Calculated properties

PET-MAD-S 1.6 (machine-learned potential) predicts that Ti6CuTe2 (space group P-62m) has a stiffness matrix element C44 of 68.36 GPa, a Poisson's ratio from the Hill-averaged bulk and shear moduli of 0.286, a longitudinal sound velocity v_l (polycrystalline) of 5.668 km s⁻¹, an isotropic aggregate V_S of 3.101 km s⁻¹ and a Debye characteristic temperature from elastic data of 395.5 K.
optB88-vdW gives LiLuS2 (space group I41/amd) a stiffness matrix element C44 of 38.10 GPa, a Poisson's ratio from the Hill-averaged bulk and shear moduli of 0.205, a longitudinal sound velocity v_l (polycrystalline) of 4.786 km s⁻¹, an isotropic aggregate V_S of 2.916 km s⁻¹ and a Debye characteristic temperature from elastic data of 356.3 K.
PET-MAD-S 1.6 (machine-learned potential) predicts that Cu2Si (space group P-62m, No. 189) has a stiffness matrix element C44 of 20.63 GPa, a Poisson's ratio from the Hill-averaged bulk and shear moduli of 0.366, a longitudinal sound velocity v_l (polycrystalline) of 4.994 km s⁻¹, an isotropic aggregate V_S of 2.294 km s⁻¹ and a Debye characteristic temperature from elastic data of 336.4 K.
SevenNet-0+D3(BJ) (machine-learned potential) predicts that tetragonal Y2Ge2O7 has a stiffness matrix element C44 of 36.74 GPa, a Poisson's ratio from the Hill-averaged bulk and shear moduli of 0.330, a longitudinal sound velocity v_l (polycrystalline) of 6.456 km s⁻¹, an isotropic aggregate V_S of 3.255 km s⁻¹ and a Debye characteristic temperature from elastic data of 458.9 K.
MACE-MPA-0 (machine-learned potential) gives Cu2Ag7 (space group P-31m, No. 162) a stiffness matrix element C44 of 24.59 GPa, a Poisson's ratio from the Hill-averaged bulk and shear moduli of 0.361, a longitudinal sound velocity v_l (polycrystalline) of 3.597 km s⁻¹, an isotropic aggregate V_S of 1.676 km s⁻¹ and a Debye characteristic temperature from elastic data of 219.3 K.
SevenNet-0 (machine-learned potential) gives AgZn2GaO4 (space group I-42m) a stiffness matrix element C44 of 39.06 GPa, a Poisson's ratio from the Hill-averaged bulk and shear moduli of 0.389, a longitudinal sound velocity v_l (polycrystalline) of 5.154 km s⁻¹, an isotropic aggregate V_S of 2.199 km s⁻¹ and a Debye characteristic temperature from elastic data of 313.0 K.
MACE-MPA-0 (machine-learned potential) predicts that TiMoN (space group I41md) has a stiffness matrix element C44 of 100.3 GPa, a Poisson's ratio from the Hill-averaged bulk and shear moduli of 0.325, a longitudinal sound velocity v_l (polycrystalline) of 7.069 km s⁻¹, an isotropic aggregate V_S of 3.598 km s⁻¹ and a Debye characteristic temperature from elastic data of 522.1 K.
PET-OMat-S (machine-learned potential) predicts that CaNi2SiAs (space group I4mm, No. 107) has a stiffness matrix element C44 of 59.06 GPa, a Poisson's ratio from the Hill-averaged bulk and shear moduli of 0.279, a longitudinal sound velocity v_l (polycrystalline) of 5.508 km s⁻¹, an isotropic aggregate V_S of 3.047 km s⁻¹ and a Debye characteristic temperature from elastic data of 402.2 K.